DFT results

When Mn2IrCo (C2/m, no. 12) (+2% equibiaxial strain in (001)) is calculated with PBEsol (remark: not the ground state), the lattice constant a is 8.476 Å, the lattice constant b is 2.612 Å, the lattice constant c is 4.267 Å, the density is 12.94 g/cm³, the mean distance to the nearest neighbour is 2.455 Å and the shortest distance from Mn to its first shell of neighbours is 2.408 Å. When Co5SbAs (Fd-3m, no. 227) is calculated with PBE, the volume is 13 Å³ per atom.